First-principles data

## CuBr (space group Pa-3)
r²SCAN+D4 results
density: 5.98 g/cm^3
ΔE vs. competing phases: 84 meV/atom
observed: CuBr (F-43m): density = 5.05 g/cm³

## tetragonal C2 N4 Sr1 Zn1 (space group I4̄2d)
DFT (r2SCAN) results
density: 3.52 g/cm^3
ΔE vs. competing phases: -3 meV/atom
cohesive energy Ec: 5.28 eV per atom

## ThCr2Si2-type BaPd₂As₂
DFT (r2SCAN) results
density: 7.80 g/cm^3
cohesive energy Ec: 4.02 eV per atom
DOS at EF: 0.425 per eV per atom

## tetragonal Bi1 Ge1 Lu1 O8 W1 (space group I4̄)
DFT (r2SCAN) results
density: 8.73 g/cm^3
ΔE vs. competing phases: 23 meV/atom
cohesive energy Ec: 5.79 eV per atom

## trigonal Bi1 Ga1 O6 Te1 (space group P312)
DFT (r2SCAN) results
density: 7.21 g/cm^3
ΔE vs. competing phases: -19 meV/atom
cohesive energy Ec: 4.20 eV per atom

## tetragonal Br7 Ca2 Rb3 (space group I4/mmm)
r²SCAN+rVV10 results
density: 3.36 g/cm^3
ΔE vs. competing phases: 35 meV/atom
cohesive energy Ec: 3.59 eV per atom

## rhombohedral Li3 Mn1 N3 Sr1 (space group R3̄)
DFT (r2SCAN) results
density: 3.67 g/cm^3
ΔE vs. competing phases: -21 meV/atom
cohesive energy Ec: 3.78 eV per atom

## rhombohedral Bi8 S3 (space group R3̄m)
r²SCAN+rVV10 results
density: 8.67 g/cm^3
ΔE vs. competing phases: 36 meV/atom
cohesive energy Ec: 2.86 eV per atom
DOS at EF: 0.06 per eV per atom